We ran hybrid DFT (HSE06) on CmIn₃₁As₃₂ (space group P4̄3m) and found that its calculated VBM–CBM gap is 0.53 eV.
When CaBaSi (space group P4/nmm) is calculated with hybrid DFT (HSE06), the calculated VBM–CBM gap is 0.46 eV.
When Zn₂MgRb₂Si₂H₁₀ (space group C2/c) is calculated with hybrid DFT (HSE06), the calculated VBM–CBM gap is 3.04 eV.
When MgCu₂SiTe₄ (space group I4̄) is calculated with HSE06 with spin-orbit coupling, the calculated VBM–CBM gap is 1.16 eV.
We ran DFT (r2SCAN) on platinum diarsenide (space group Pa3̄) and found that its calculated VBM–CBM gap is 0.36 eV. When PtAs2 (Pa-3) is measured, the band gap is 0.5 eV.
We ran HSEsol on ordered Mg₂.₈₁₂₅Cd₀.₁₈₇₅N₂ (space group R3) and found that its calculated VBM–CBM gap is 2.43 eV.
We ran r2SCAN+D4 on Ti₂Sb₃S₄ (space group P2₁/m) and found that its calculated VBM–CBM gap is 0.00 eV.
We ran hybrid DFT (HSE06) on WMgNa₄N₄ (space group I222) and found that its calculated VBM–CBM gap is 2.90 eV.